compound & space group & case & functional & remark & result \\
\hline
Ta$_4$W$_5$ & P$\bar{3}$m1 & - & PBEsol & - & bulk modulus B$_0$ 272 GPa \\
FrPtH$_2$ & Cmcm & - & SCAN & doubtful: it includes the strain energy of another functional's geometry & ΔH$_f$ -0.36 eV/atom \\
SnPt$_3$S$_4$Se$_2$Te$_2$ & Cm & - & r²SCAN+D3(BJ) & - & maximum zone-centre phonon frequency ω$_{max}$ of the modelled cell 317.2 cm⁻¹; mixing enthalpy with respect to Pm Pt$_2$S$_2$SeTe and Pm Sn$_2$S$_2$SeTe -11.23 meV/atom \\
ScV$_2$N & Cmmm & - & PBEsol & - & atomic volume 12.8 A^3/atom \\
NaLiAu2F8 & C2/m & - & HSE06 & - & lattice parameter a 9.334 angstrom; lattice constant b 6.593 angstrom; lattice parameter c 7.295 angstrom; ρ$_{calc}$ 5.387 g/cc; mean nearest-neighbor separation 1.944 angstrom; cell angle beta (conventional cell) 127.7 deg \\
BaAu$_2$Sn$_2$ & I4/mmm & +4.5% shear strain between [110] and [001] & optB88-vdW & - & computed VBM–CBM gap 0.00 eV \\
NaICl$_2$ & C2/c & +2% biaxial strain in the (001) plane & HSE06 & - & computed minimum direct energy gap 2.720 eV; energy relative to the unstrained structure 0.816 meV/atom; half-trace of the in-plane stress tensor (compression negative) 0.201 GPa \\
CsScGeBr$_3$Cl$_3$ & P1 & - & PBEsol & - & ΔH$_f$ -1.65 eV/atom \\